Simulation summary

Ba3Pd2Ag7 (R-3m) by r2SCAN => electrons per atom (filled shells, Ba 5p) 6.0, band centre from the Fermi level (filled shells, Ba 5p) -14.13 eV, electrons per atom (filled shells, Pd 4d) 9.6, band centre from the Fermi level (filled shells, Pd 4d) -2.18 eV, electrons per atom (filled shells, Ag 4d) 9.9, band centre from the Fermi level (filled shells, Ag 4d) -4.91 eV
CsAuSeS₂ (C2/c) by r²SCAN+rVV10 => electrons per atom (filled shells, Cs 5p) 6.0, band centre from the valence band top (filled shells, Cs 5p) -8.00 eV, electrons per atom (filled shells, Au 5d) 9.6, band centre from the valence band top (filled shells, Au 5d) -3.13 eV, electrons per atom (filled shells, Se 4p) 4.1, band centre from the valence band top (filled shells, Se 4p) -3.10 eV